{"formula": "CuFeCr4S8", "sg": "F-43m", "xc": "DFT-r2SCAN", "vibrational Helmholtz free energy at 50 K [meV/atom]": 45, "vibrational Helmholtz free energy at 100 K [meV/atom]": 44, "vibrational Helmholtz free energy at 200 K [meV/atom]": 32, "vibrational Helmholtz free energy at 298 K [meV/atom]": 11, "vibrational Helmholtz free energy at 600 K [meV/atom]": -93, "vibrational Helmholtz free energy at 1000 K [meV/atom]": -290}
{"formula": "MgMnSe₂", "sg": "P4̄m2, No. 115", "xc": "r²SCAN+rVV10", "vibrational Helmholtz free energy at 50 K [meV/atom]": 31, "vibrational Helmholtz free energy at 100 K [meV/atom]": 27, "vibrational Helmholtz free energy at 200 K [meV/atom]": 6, "vibrational Helmholtz free energy at 298 K [meV/atom]": -25, "vibrational Helmholtz free energy at 600 K [meV/atom]": -163, "vibrational Helmholtz free energy at 1000 K [meV/atom]": -405}